Formula; Symmetry; Theory; Remark; Result
BiScS3; P2_1/m; r²SCAN+rVV10+SOC; -; hole mass (harmonic mean over directions) 0.554 m_e
PdBaTe; F-43m; LAK; -; hole mass (harmonic mean over directions) 0.301 m_e
CuAlGaS3Br; Cm; r2SCAN; doubtful; hole mass (harmonic mean over directions) 1.124 m_e
CaInCl3; Cmcm; LDA; -; "hole mass (harmonic mean over directions) 1.442 m_e; shear modulus (Hill average) 11.73 GPa; Young's modulus (Hill average) 31.14 GPa; Poisson's ratio (Hill average) 0.327; longitudinal speed of sound in a polycrystal 3.691 km/s"
Li2RbP; R-3m; WC; -; "hole mass (harmonic mean over directions) 0.409 m_e; shear modulus (Hill average) 15.32 GPa; Young's modulus (Hill average) 37.48 GPa; elastic constant C11 75.09 GPa; elastic constant C12 12.15 GPa"
PtKRbC2; P3m1; r2SCAN; doubtful; hole mass (harmonic mean over directions) 0.461 m_e
CaGeF4; Amm2; EV93; -; hole mass (harmonic mean over directions) 3.285 m_e
InSeS; P21/c; PBEsol; -; "hole mass (harmonic mean over directions) 0.759 m_e; shear modulus (Hill average) 15.07 GPa; Young's modulus (Hill average) 38.73 GPa; Poisson's ratio (Hill average) 0.285; longitudinal speed of sound in a polycrystal 3.204 km/s"
HgPbSrO2ICl; Cm; optB88-vdW; doubtful; hole mass (harmonic mean over directions) 0.986 m_e
AlNi2Hf2Sb; I-42d; HISS; -; "hole mass (harmonic mean over directions) 0.540 m_e; shear modulus (Hill average) 93.95 GPa; Young's modulus (Hill average) 232.0 GPa; elastic constant C11 280.8 GPa; elastic constant C12 81.26 GPa; elastic constant C13 78.83 GPa"
Cu2TlKBr2Cl2; C2; r2SCAN; -; "hole mass (harmonic mean over directions) 1.908 m_e; highest zone-centre vibration of the computed cell 378.2 cm⁻¹; energy of mixing from KTlCu2Cl4 and KTlCu2Br4 in the I222 structure 4.230 meV/atom"
Y4SeS3Cl4; Fmm2; r2SCAN; doubtful; hole mass (harmonic mean over directions) 0.612 m_e
Bi2RbAgS4; C2; TASK; -; hole mass (harmonic mean over directions) 0.887 m_e
AuKCs3I2Cl; Pm; r²SCAN+D4; doubtful; hole mass (harmonic mean over directions) 1.575 m_e
CaGeBr4; C2/m; r2SCAN; -; hole mass (harmonic mean over directions) 1.034 m_e
Al4In3P7; R3m; PBEsol; -; hole mass (harmonic mean over directions) 0.281 m_e
KAgF2; P63/mmc; r²SCAN+D4; -; hole mass (harmonic mean over directions) 5.630 m_e
Mg2Sr3BaSb2As2; Cm; MS1; -; hole mass (harmonic mean over directions) 0.454 m_e
ScAgSSe; Cm; optPBE-vdW; -; hole mass (harmonic mean over directions) 0.333 m_e
In2Ga2S3Te; Cm; HSE06+D3(BJ); -; "hole mass (harmonic mean over directions) 0.336 m_e; shear modulus (Hill average) 21.03 GPa; Young's modulus (Hill average) 52.77 GPa; highest zone-centre vibration of the computed cell 344.4 cm⁻¹; Poisson's ratio (Hill average) 0.254"
SnCu2MgTe4; I-42m; r2SCAN; -; hole mass (harmonic mean over directions) 0.167 m_e
LiSr2CuO4; P4/mmm; M11-L; -; hole mass (harmonic mean over directions) 1.109 m_e
GaIn3LuN5; R3m; PBEsol; doubtful: the gap is so narrow that the bands may be inverted; hole mass (harmonic mean over directions) 0.478 m_e
KYIn2Br6; R3; r2SCAN; doubtful; hole mass (harmonic mean over directions) 2.012 m_e